Simulation summary

In at the Σ3 (110) twist grain boundary in bcc Mo (one solute atom per 0.84 nm²) was studied in RPBE (remark: only its sign in r2SCAN was checked against measurements), where its effect of solute on work of separation, per solute atom, Rice-Wang (positive = cohesion-enhancing, negative = embrittling), ground-state solute site on either fracture surface equals -2.05 eV.
Within PBEsol, Ti-doped Σ13 (510)[001] symmetric tilt grain boundary in fcc Al (areal solute density 1/1.22 nm⁻²) (remark: only its sign in r2SCAN was checked against measurements; may depend on the cell's size) is found to have a free-surface minus interface segregation energy per solute atom (Rice-Wang, negative = embrittling), with the solute at its as-cleaved surface site of 1.22 eV.
interstitial F at the NiAl(110)/N-terminated wurtzite AlN(000-1) coincidence interface (area per solute 0.93 nm², supercell with 8:11 surface cells, rotation angle 12.4°, in-plane strains in AlN of 3.7% and -2.7%) was studied in RPBE (remark: the same calculation in r2SCAN missed its lab check; an idealized interface, with no sites tried inside the AlN; a lower, rearranged form on a fracture surface isn't counted; the conductor would break within itself first; includes a transfer of charge that parted faces wouldn't have), where its Rice-Wang ΔW_sep per solute, solute retained on the cleaved AlN surface (< 0 embrittling) equals 0.81 eV.
Within PBEsol, Cl at the coincidence-site interface formed by Ru(0001) and wurtzite-type AlN(000-1) with N termination (area per solute 0.76 nm², supercell with 4:3 surface cells, rotation angle 30°, in-plane strains in AlN of 0.5% and 0.5%) (remark: the same calculation in r2SCAN missed its lab check; an idealized interface, with no sites tried inside the AlN; includes a transfer of charge that parted faces wouldn't have) is found to have a Rice-Wang ΔW_sep per solute, solute retained on the cleaved AlN surface (< 0 embrittling) of -2.94 eV.